r2SCAN predicts that Te_i^0 in CsCl-type BaTe (Ba-rich limit, 32-atom supercell) has a ΔE_f of 4.77 eV.

HSE06 gives V_Al^0 in tetragonal Ag5Al4 (I4/mmm, no. 139) (Al-rich limit, 27-atom supercell) (remark: doubtful: it includes the strain energy of another functional's geometry) a ΔE_f of 0.09 eV.

r²SCAN+D3(BJ)-ATM gives K_i^0 in orthorhombic ordered Rb0.8K0.2F (Immm, no. 71) (30-atom supercell, elemental reference states) (remark: doubtful: it includes the strain energy of another functional's geometry) a ΔE_f of 2.97 eV.

PET-MAD-S 1.6+D3(BJ) (machine-learned potential) predicts that V_Sr^0 (9-fold site) in orthorhombic Sr2HgP2 (Cmc21, no. 36) (30-atom supercell, elemental reference states) has a ΔE_f of 4.23 eV.

rev-vdW-DF2 gives a neutral Hf interstitial in HfVBr6 (P-31m) (24-atom cell, from the pure elements) a ΔE_f of 1.75 eV.

HSE06 predicts that a neutral Mg-on-Zn antisite in Mg2ScZn (P4mm) (32-atom cell, from the pure elements) (remark: doubtful: it includes the strain energy of another functional's geometry) has a ΔE_f of 0.65 eV.

PET-MAD-S 1.6 (machine-learned potential) gives V_S^0 (site 3 of 6) in monoclinic MoReS3Se (Cm, no. 8) (24-atom supercell, elemental reference states) (remark: doubtful: it includes the strain energy of another functional's geometry) a ΔE_f of 1.86 eV.

optB88-vdW gives V_Sn^0 in trigonal YPdSn (P31m, no. 157) (27-atom supercell, elemental reference states) (remark: doubtful: it includes the strain energy of another functional's geometry) a ΔE_f of 2.30 eV.

r2SCAN predicts that V_S^0 (site 1 of 5) in monoclinic ordered PbS0.9Se0.1 (C2/m, no. 12) (40-atom supercell, elemental reference states) has a ΔE_f of 2.44 eV.

PBEsol predicts that a neutral Ti-on-Al antisite (site 1 of 2) in Ti2TaRu6Al3 (P-3m1) (36-atom cell, from the pure elements) has a ΔE_f of -0.18 eV.

rev-vdW-DF2 gives Ti_Pt^0 in trigonal TiPtS4 (P-3m1, no. 164) (36-atom supercell, elemental reference states) (remark: doubtful: it includes the strain energy of another functional's geometry) a ΔE_f of -2.55 eV.

HSE06 predicts that Cu_i^0 in orthorhombic Sr2Au3CuGa4 (C222, no. 21) (30-atom supercell, elemental reference states) (remark: doubtful: it includes the strain energy of another functional's geometry) has a ΔE_f of 0.90 eV.

PBEsol predicts that V_Fe^0 (next to 4 B, 10 Fe and 1 Mn) in orthorhombic MnFe6CoB4 (Cmm2, no. 35) (36-atom supercell, elemental reference states) has a ΔE_f of 2.12 eV.

LDA predicts that V_In^0 in orthorhombic ordered In0.5Ga0.25Al0.25P (Amm2, no. 38) (32-atom supercell, elemental reference states) (remark: doubtful: it includes the strain energy of another functional's geometry) has a ΔE_f of 4.47 eV.

r2SCAN gives V_Re^0 (site 3 of 4) in trigonal Sc3URe8 (P3m1, no. 156) (36-atom supercell, elemental reference states) (remark: doubtful: it includes the strain energy of another functional's geometry) a ΔE_f of 3.06 eV.

PBEsol gives V_Mg^0 in orthorhombic ordered Mg0.5Zn0.5O (Pmc21, no. 26) (32-atom supercell, elemental reference states) a ΔE_f of 8.38 eV.

r2SCAN gives O_i^0 in tetragonal ScPd6Sb (P4/mmm, no. 123) (32-atom supercell, elemental reference states) a ΔE_f of 0.10 eV.

r2SCAN gives V_Sr^0 (7-fold site) in triclinic Sr3AuSn3 (P-1, no. 2) (28-atom supercell, elemental reference states) a ΔE_f of 2.77 eV.

MACE-MPA-0+D3(BJ) (machine-learned potential) predicts that As_Ga^0 (next to 4 Sb) in triclinic In5Ga2AsSb6 (P1, no. 1) (28-atom supercell, elemental reference states) has a ΔE_f of 1.13 eV.

LDA gives a neutral Ga-on-Mg antisite in MgGa2SnO6 (P-3m1) (40-atom cell, from the pure elements) (remark: doubtful: it includes the strain energy of another functional's geometry) a ΔE_f of 1.47 eV.

HSE06 predicts that a neutral Hf vacancy in Mg2HfGa5 (P-1) (32-atom cell, from the pure elements) (remark: doubtful: it includes the strain energy of another functional's geometry) has a ΔE_f of 1.71 eV.

HSE06 predicts that O_i^0 in double perovskite Sr2CoNbO6 (Fm-3m, no. 225) (40-atom supercell, elemental reference states) (remark: doubtful: it includes the strain energy of another functional's geometry) has a ΔE_f of 2.13 eV.

revTPSS predicts that Li_i^0 in rhombohedral B5PAs3Sb (R3m, no. 160) (40-atom supercell, elemental reference states) (remark: doubtful: it includes the strain energy of another functional's geometry) has a ΔE_f of 0.98 eV.

HSE06 gives Ar_i^0 in triclinic MgSc2VO6 (P1, no. 1) (30-atom supercell, elemental reference states) a ΔE_f of 7.04 eV.

r2SCAN predicts that a neutral As vacancy in InAl3As2Sb2 (P-4m2) (32-atom cell, from the pure elements) has a ΔE_f of 3.53 eV.

LDA gives V_Ga^0 in monoclinic Ga2Te5 (C2/m, no. 12) (Te-rich limit, 35-atom supercell) (remark: doubtful: it includes the strain energy of another functional's geometry) a ΔE_f of 1.68 eV.

LDA gives V_As^0 (site 6 of 6) in monoclinic ordered Ga0.375Al0.625As (Cm, no. 8) (32-atom supercell, elemental reference states) (remark: doubtful: it includes the strain energy of another functional's geometry) a ΔE_f of 3.90 eV.

HSE06 gives V_Pd^0 (site 3 of 3) in tetragonal Sr2Pd4GeAs3 (P-4m2, no. 115) (30-atom supercell, elemental reference states) (remark: doubtful: it includes the strain energy of another functional's geometry) a ΔE_f of 1.69 eV.

HSE06 predicts that V_Rh^0 in rhombohedral Ca2IrRh3 (R-3m, no. 166) (24-atom supercell, elemental reference states) (remark: doubtful: it includes the strain energy of another functional's geometry) has a ΔE_f of 1.67 eV.

PET-OMat-S (machine-learned potential) predicts that Ir_Cu^0 in tetragonal IrCu2Al3 (P4/mmm, no. 123) (24-atom supercell, elemental reference states) has a ΔE_f of -1.63 eV.

SCAN predicts that Zr_Sn^0 in cubic Ba2ZrSnO6 (Fm-3m, no. 225) (40-atom supercell, elemental reference states) (remark: doubtful: it includes the strain energy of another functional's geometry) has a ΔE_f of -5.51 eV.

HSE06 predicts that a neutral Hg vacancy (site 1 of 4) in CdHg2Te3 (P3m1) (36-atom cell, from the pure elements) (remark: doubtful: it includes the strain energy of another functional's geometry) has a ΔE_f of 2.44 eV.